Task: estimate the r2SCAN+rVV10 with HSE06 band edges result for CoSn2(101) [I4/mcm] deposited on PtO2(110) [Pnnm] (remark: this method failed a lab check: a barrier's change between two metals on one substrate).
Answer: electron barrier 1.02 eV and hole barrier 1.10 eV

Task: estimate the r2SCAN+rVV10 with HSE06 band edges result for Mo(110) [Im-3m] deposited on Si3Ge(112) [P-4m2] [diamond structure (110)] (remark: this method failed a lab check: a barrier's change between two metals on one substrate).
Answer: electron barrier 0.320 eV and hole barrier 0.505 eV

Task: estimate the r2SCAN+rVV10 with HSE06 band edges result for Al(111) [Fm-3m] deposited on La3TaO7(100) [Cmcm], lattice match 3 (remark: this method failed a lab check: a barrier's change between two metals on one substrate).
Answer: electron barrier 3.09 eV and hole barrier 1.83 eV

Q: What does r2SCAN with HSE06 band edges give for a HfC/GaP(100) Schottky contact (remark: this method failed a lab check: a barrier's change between two contacts on one III–V crystal; this method failed a lab check: a barrier's change between two nitrides or other such compounds on Si or Ge)?
A: The electron barrier is 0.947 eV and the hole barrier is 1.29 eV.

Q: What does r2SCAN+rVV10 with HSE06 band edges give for Cu(100) [Fm-3m] deposited on BaS3(100) [P-421m], lattice match 3 (remark: this method failed a lab check: a barrier's change between two metals on one substrate)?
A: The electron barrier is 1.03 eV and the hole barrier is 1.42 eV.

Q: What does r2SCAN+rVV10 with HSE06 band edges give for Co2FeAl(111) [Fm-3m] deposited on KSmS2(0001) [R-3m] (remark: this method failed a lab check: a barrier's change between two metals on one substrate; 4f levels left out)?
A: The electron barrier is 1.10 eV and the hole barrier is 1.99 eV.

Task: estimate the r2SCAN+rVV10 with HSE06 band edges result for Au(100) [Fm-3m] deposited on LaOF(001) [P4/nmm] (remark: this method failed a lab check: a barrier's change between two metals on one substrate).
Answer: electron barrier 4.19 eV and hole barrier 2.20 eV

Task: estimate the r2SCAN+rVV10 with HSE06 band edges result for Nb3Te(110) [Pm-3n] deposited on InAs(110) [F-43m] (remark: this method failed a lab check: a barrier's change between two metals on one substrate).
Answer: electron barrier -0.119 eV and hole barrier 0.409 eV

Q: What does r2SCAN+rVV10 with HSE06 band edges give for TaC(100) [Fm-3m] deposited on LaCuOS(001) [P4/nmm] (remark: this method failed a lab check: a barrier's change between two metals on one substrate)?
A: The electron barrier is 1.60 eV and the hole barrier is 1.26 eV.

Task: estimate the r2SCAN+rVV10 with HSE06 band edges result for Ta(110) [Im-3m] deposited on Tb2O2Te(102) [I4/mmm], lattice match 2 (remark: this method failed a lab check: a barrier's change between two metals on one substrate; 4f levels left out).
Answer: electron barrier 0.533 eV and hole barrier 1.23 eV

Q: What does r2SCAN+rVV10 with HSE06 band edges give for VTc(100) [Pm-3m] deposited on AgSbF6(100) [Ia-3] (remark: this method failed a lab check: a barrier's change between two metals on one substrate)?
A: The electron barrier is 0.168 eV and the hole barrier is 3.17 eV.

Task: estimate the r2SCAN+rVV10 with HSE06 band edges result for Fm-3m TiC(100) on R3m MoS2(0001) (remark: this method failed a lab check: a barrier's change between two metals on one substrate).
Answer: electron barrier 0.407 eV and hole barrier 1.00 eV

Q: What does r2SCAN+rVV10 with HSE06 band edges give for Ti5Si3(10-10) [P63/mcm] deposited on Sc4C3(110) [I-43d] (remark: this method failed a lab check: a barrier's change between two metals on one substrate)?
A: The electron barrier is 0.422 eV and the hole barrier is 0.547 eV.

Q: What does r2SCAN+rVV10 with HSE06 band edges give for the interface between TiAl(101) and KCl(110)?
A: The electron barrier is 1.38 eV.

Task: estimate the r2SCAN with HSE06 band edges result for Mn5Si3 on Ge(111).
Answer: electron barrier 0.521 eV and hole barrier 0.131 eV

Task: estimate the r2SCAN+rVV10 with HSE06 band edges result for PtCoO2(11-20) [R-3m] deposited on Zr3GeO8(101) [I-42m] (remark: this method failed a lab check: a barrier's change between two metals on one substrate).
Answer: electron barrier 2.73 eV and hole barrier 2.98 eV